First-principles data

Within r2SCAN, CrRhNi6 (space group Fmmm) is found to have a net magnetic moment μ of 0.8 μB/atom.